Simulation summary

formula, functional, remark, result
titanium dioxide (110) [P42/mnm]/triclinic In4Sn3O12(01-1) interface, r²SCAN+rVV10, -, separation work 1.28 J/m2; shortest interfacial contact distance 1.88 Å; interface dipole potential 0.0685 eV
monoclinic PbTi3O7(001)/cubic boron phosphide (111)B interface, r²SCAN+rVV10, -, separation work 1.28 J/m2; shortest interfacial contact distance 1.36 Å; interface dipole potential -1.59 eV
"cubic potassium chloride (100)/cubic cesium hydride (100) stack, coincidence cell 2", r²SCAN+rVV10 with HSE06 band edges, -, hole barrier from KCl into CsH -3.37 eV; electron barrier from CsH into KCl -0.00249 eV
orthorhombic AlInN2(010) [wurtzite (10-10)] contacted by cubic platinum(111), r²SCAN+rVV10 with HSE06 band edges, this method failed a lab check: a barrier's change between two metals on one substrate, Schottky barrier to the conduction band 1.08 eV; Schottky barrier to the valence band 1.43 eV